Calculated properties

formula, space group, system, functional, remark, result
amorphous indium gallium zinc oxide with an atomic ratio of In:Ga:Zn = 1:4:1, -, "O atom (neighbours Ga at 1.84 Å (which has 4 O), Zn at 1.98 Å (4 O), Zn at 2.09 Å (4 O), Zn at 2.16 Å (4 O)), defect-free quenched configuration #8, spectral broadening 1 eV, measured ZnO peak used as the energy calibration standard", r2SCAN with half a core hole, such values missed their lab check; a learned potential made the glass, "E_onset (O K-edge, σ = 0.25 Mb) 532.48 eV; O K-edge XAS intensity-weighted average energy (IWAE, 528–548 eV) 538.81 eV; O K-edge NEXAFS peak position (1st of 3) 535.3 eV; E_peak (O K-edge XAS, 2nd of 3 peaks) 538.8 eV; O K-edge photoabsorption peak location (no. 3 of 3) 545.0 eV"
"thermal ALD of Ru on Ru(10-11) from Ru(dmbd)(CO)3, then O2", -, "doses: 10 Pa for 2 s then 100 Pa for 10 s, with 5 s purges, dmbd: 2,3-dimethylbutadiene", a mean-field microkinetic model on optB88-vdW//rev-vdW-DF2 (worse than guessing on published processes), "this model missed its lab check; the precursor already loosens a ligand as it lands; the model has no sink for the precursor's carbon, so any that stays limits growth; saturation is unsure, as dense layers rebuild the surface; self-limited growth", net Ru atom uptake per ALD cycle at 300 °C 3.1 atoms/nm²; net Ru atom uptake per ALD cycle at 400 °C 4.7 atoms/nm²
hexagonal La2O3, P-3m1, "Hf on La's site next to a vacancy of La, in its lowest form at each charge", HSE06, an unsure charge correction; not checked against measurements, "V_rel (q = -3, E_F = VBM) 7.3 Å³; Ω_rel for q = -3 with E_F at the conduction-band minimum 4.8 Å³"
CHF₂_ads on rhodium (100), -, -, rev-vdW-DF2, -, smallest bond length between C of the adsorbate and Rh of the surface 2.03 Å; F–C bond length in the adsorbate 1.39 Å; C–H bond length in the adsorbate 1.10 Å